Within EAM (force field), orthorhombic Ta2Ni3PdAu2 (Ibam) (Ibam ordering, 25% unlike pairs) (remark: doubtful: it relaxed to a cell whose proportions differ from the given one's by over 8%) is found to have a relative energy E_rel (reference: C222 ordering) of -12.76 meV atom⁻¹.